Task: estimate the DFT (PBE) result for MoIr (P-6m2).
Answer: electronic density of states near the Fermi level (within about 0.4 eV) 0.744 states/eV per atom

Task: estimate the DFT (r2SCAN) result for the neutral point defect V(Al) (next to 8 Al and 4 Ta) in Al18Ta4TiW (#65) (48-atom cell, μi = μi(pure element)) (remark: doubtful: it includes the strain energy of another functional's geometry).
Answer: E_form 2.6 eV

Task: estimate the PET-OMat-S (machine-learned potential) result for ordered NiSi0.5Ge0.5 (#26).
Answer: GH 56.85 GPa, Young's modulus E in the Hill approximation 151.2 GPa, highest Γ-point phonon frequency of the simulation cell 363.5 cm-1, energy relative to the composition-weighted average of NiGe and NiSi in their Pnma forms 23.36 meV per atom, Poisson's ratio (Voigt–Reuss–Hill average) 0.329 and longitudinal acoustic velocity (polycrystalline average) 5.639 km/s

Q: What does DFT (r2SCAN) give for LaThZn (#46)?
A: The calculated density is 8.770 g cm⁻³, the ⟨dNN⟩ is 3.039 Å, the lattice parameter a is 5.281 Å, the b is 7.905 Å, the unit-cell parameter c is 7.916 Å and the mean nearest-neighbour (NN) distance of thorium for a coordination number of 15 is 3.642 Å.